Computed values

Q: What does r2SCAN+rVV10 give for the reaction Si-N + CH3OH → Si-OCH3 + H-N of one molecule with one Si-N bond in amorphous hydrogenated silicon carbonitride (a-SiCN:H) containing 39 at.% hydrogen (Si36N22C28H54 model) (at one 1.72 Å bond picked as typical, with the attacked Si bonded to 2 N and 2 C, and the leaving N to 3 Si at angles of 113° and 121° to the bond, at the transition state) (remark: the glass is a bond-switching model; the attacked bond doesn't fully break)?
A: The Bader charge on the attacked Si atom is 2.94 e, the Bader charge on the leaving N atom is -2.13 e, the net atomic charge of the molecule's O from Bader analysis is -1.28 e and the Bader charge of the transferred hydrogen is 0.52 e.

Task: estimate the transition-state theory on PBEsol result for a single Ir adatom on Ir(110) (remark: the same calculation in r2SCAN+rVV10 missed its lab check on barriers).
Answer: adatom hop rate per path along the second-easiest diffusion direction at 25 °C 1.4e-17 s⁻¹, adatom hop rate per path along the second-easiest diffusion direction at 100 °C 8.9e-12 s⁻¹, adatom hop rate per path along the second-easiest diffusion direction at 250 °C 3.6e-05 s⁻¹ and adatom hop rate per path along the second-easiest diffusion direction at 400 °C 0.17 s⁻¹

Task: estimate the HSE06 on r2SCAN geometries result for a Zn atom (bonded to 4 O; 3.44 Å from the defect) at an O vacancy (charge +2; the missing O was bonded to 3 In and 2 Zn; nearest metals In at 2.0 Å, In at 2.4 Å, Zn at 2.5 Å, Zn at 2.7 Å and In at 2.7 Å) in amorphous oxide of In and Zn in the atomic ratio 1:1 (remark: such values missed their lab check; a learned potential made the glass; the sign means little, as η is near 1).
Answer: electric quadrupole interaction constant C_Q(⁶⁷Zn) -18.0 MHz

Q: What does r2SCAN-D4//ωB97X-D3(BJ) give for the gas-phase dissociation AlH2(iPr) → AlH(iPr) + H (remark: not checked against measurements)?
A: The energy required to break the bond at T = 0 K is 3.39 eV.

Q: What does PBEsol ΔSCF on r2SCAN+rVV10 geometries give for a C atom (bonded to 2 C and 2 Co) of intact adsorbed dicobalt hexacarbonyl tert-butylacetylene on bare Rh(111) (coverage 1.01 per nm²) (remark: its lab check passed, but had no case like this; at best metastable, as a reacted form is lower)?
A: The EB(C 1s) (EF = 0, calibrated to one experimental line) is 283.93 eV.

Q: What does a collision-limit estimate on PBE0-D3(BJ) give for the gas-phase reaction SnF(OH)3 → Sn(OH)3 + F (remark: not checked against measurements)?
A: The log10 of an upper bound on the high-pressure rate constant in s⁻¹ at 200 °C is -33.3, the log10 of an upper bound on the high-pressure rate constant in s⁻¹ at 300 °C is -24.6 and the log10 of an upper bound on the high-pressure rate constant in s⁻¹ at 400 °C is -18.5.

Task: estimate the RPBE//rev-vdW-DF2 result for loss of a C atom from CCCC* to the Si-terminated TaSi2(10-12) surface, leaving CCC* + C* (remark: the surface itself rearranges).
Answer: forward barrier Ea,fwd, referenced to the adsorbed reactant 1.70 eV

Q: What does HSE06 (partly with r2SCAN force constants) + T-matrix and Boltzmann transport give for Te on Si's site in diamond cubic Si [Fd-3m] (charge +2, no free-carrier scattering) (remark: the same calculation in r2SCAN missed its lab check on dopants that give free carriers)?
A: The defect density required to reduce the lattice thermal conductivity by 10% at 300 K is 2.8e+18 cm^-3 and the defect density required to reduce the lattice thermal conductivity by 50% at 300 K is 6.2e+19 cm^-3.

Task: estimate the r2SCAN + Boltzmann transport with a constant relaxation time result for C15 NaPt2 [No. 227] (r2SCAN-relaxed structure) (remark: this method missed its lab check on Hall coefficients for a constant mean free path).
Answer: initial slope dρ_H/dB of the ordinary Hall resistivity at 295 K (negative if electron-like) 2.10 ×10⁻¹⁰ m³/C

Task: estimate the CCSD(T)//ωB97X-D3(BJ) result for the gas-phase dissociative electron attachment e⁻ + PMe2(iPr) → PMe2⁻ + iPr (remark: not checked against measurements).
Answer: thermochemical reaction threshold ΔE(0 K) 2.33 eV

Q: What does ωB97M-V//ωB97X-D3(BJ) give for gaseous MnH2 (name: manganese dihydride) (remark: not checked against measurements)?
A: The ionization energy without geometry relaxation is 9.83 eV, the vertical electron affinity is 0.53 eV, the adiabatic electron affinity (EA_a) is 0.54 eV and the vertical electron detachment energy of the anion is 0.53 eV.

Task: estimate the LDA result for wurtzite AlN co-doped with Sr (4.17% of cation sites) and Zr (4.17% of cation sites) (zero pressure, one Al44Sr2Zr2N48 SQS) (remark: not checked against measurements).
Answer: lattice parameter a 3.146 angstrom and c-axis lattice parameter 4.989 angstrom